Calculated properties

compound; space group; method; remark; highest zone-center phonon frequency [cm-1]
La2PbI2; R-3m; rev-vdW-DF2; without LO-TO splitting; 141